## HgZn4STe4 (space group R3m), (11-20) surface, 6.4 Å film
HISS+SOC results
computed E_gap: 2.51 eV